Computed values

A neutral Ga-on-Al antisite (next to 4 P) in Ga3Al3P5As (P2) (24-atom cell, from the pure elements) was studied in WC, where its formation energy equals 0.42 eV.
Cu-site Ni (NiCu) (site 2 of 2) in kesterite-type Cu2ZnGeS4 (doped with 12.5% nickel) was studied in r2SCAN+rVV10, where its net spin moment of the cell equals 1 μB and its largest spin moment on one atom equals 0.882 μB.
MgAgBi (#216) was studied in DFT-LDA, where its density of states within about 0.2 eV of the Fermi level equals 0.223 states/eV per atom and its mean Fermi velocity equals 8.415 10⁵ m/s.
Within r2SCAN+D3(BJ), a neutral Cu interstitial in Y2ScN3 (Cmc21) (36-atom cell, from the pure elements) is found to have a formation energy of 3.04 eV.
Rb-site Ba (BaRb) in Rb2LiAlH6 (#225) (1 out of 8) was studied in HSE, where its substitution energy equals -0.29 eV.
Within r²SCAN, InGaAl2P2As2 (Cm) is found to have a highest zone-centre vibration of the computed cell of 407.8 cm⁻¹.
Ca2CrPO7 (#8) was studied in r²SCAN, where its calculated widest gap near the Fermi level equals 1.614 eV and its calculated gap between filled and empty levels equals 0.364 eV.
A sheet of La2PbI2 (#166) (N = 2 layers) was studied in HSE06+D3, where its calculated smallest direct gap equals 0.830 eV.
SrS2O (#41) was studied in LAK, where its electron effective mass equals 0.96 m_e.
Ti3MoC4 (#12) was studied in r²SCAN, where its formation energy equals -0.84 eV/atom.
the (110) Ti4CO surface (#109) (d_slab = 4.9 Å) was studied in HISS (remark: doubtful: it includes the strain energy of another functional's geometry), where its surface energy equals 2.83 J/m2.
Cu-site Pt (PtCu) (site 1 of 2) in NiCu6Zn (#123) (1 out of 24) was studied in BLYP, where its density of states within about 0.4 eV of the Fermi level equals 0.371 states/eV per atom.